Simulation summary

LiCu6Al (P-6m2) by r2SCAN -> σ_abs/V for a small spherical nanoparticle in water at λ = 400–700 nm 21 μm²/μm³, σ_abs/V for a small spherical nanoparticle in water at λ = 700–1350 nm 2.5 μm²/μm³
ScTaRuRh (F-43m) by r2SCAN -> σ_abs/V for a small spherical nanoparticle in water at λ = 400–700 nm 12 μm²/μm³, σ_abs/V for a small spherical nanoparticle in water at λ = 700–1350 nm 6.4 μm²/μm³